r2SCAN+SOC predicts that Ta₄Nb₄MnFe (Cmmm) has a volume of 16.4 Å³ per atom.